DFT results

Task: estimate the r²SCAN+rVV10 result for a gain peak (mostly the Ge-H stretch of GeH bonded to three Si) in the infrared difference spectrum (after less before, reacting groups only, field normal to the surface, 20 cm-1 line width) of the step Cl* + H* → HCl(g) (with one atom from each of two neighbouring top atoms that aren't dimerised (SiH-Cl and GeH-H); each site atom also has an outer H) on (2×1) Si(001) with H termination everywhere else (2.4 nm² surface cell) (remark: not checked against measurements; this method's intensities are noisy on Si and Ge, and weak ones by twofold or more; the product may have lower forms).
Answer: gain in integrated IR intensity per cell, taken as that of one line of matching height 25 km/mol